Simulation summary

RuCuSr2O6 in I4/m, #87 was studied in r2SCAN+U, where its CIELAB lightness L* equals 61, its CIE a* equals -2, its CIELAB b* equals 0.00 and its chroma C* equals 3.
Zn5Pd2Ba in Immm, #71 was studied in r²SCAN, where its CIELAB lightness L* equals 90, its CIE a* equals 0.00, its CIELAB b* equals 8 and its chroma C* equals 8.